DFT results

When Cu3Ti2Mg in P4/mmm is calculated with r2SCAN, the magnetic moment is 0.3 μB per atom.

When MgAu2Sn in P4/mmm is calculated with BEEF-vdW (remark: doubtful), the mean Fermi speed is 10.69 10⁵ m/s.

We ran sX-LDA on ZnSe (+3.38% shear strain between [110] and [001]) and found that its calculated minimum direct band gap is 2.185 eV. In the lab, unstrained ZnSe (zincblende, F-43m) shows a band gap of 2.71 eV (300 K).

When VO2 in Fm-3m (on the lattice of CrO2) is calculated with PBEsol, the magnetic moment is 0.3 μB per atom.

When Li3MoS3F3 in R3 is calculated with PBEsol+DMFT, the calculated VBM–CBM gap is 0.6 eV.

We ran PBEsol on Ni4N in Pm-3m (+2.4% biaxial strain in the (001) plane, other dimensions held) (remark: without LO-TO splitting) and found that its top zone-centre optical mode is 584 1/cm.

When AuYBaTe3 in Cmcm is calculated with HSE06, the formation enthalpy is -1.5 eV/atom.

We ran HSE06 on MnTi7Ge4 in C2/m and found that its mean atomic volume is 15 Å3/atom.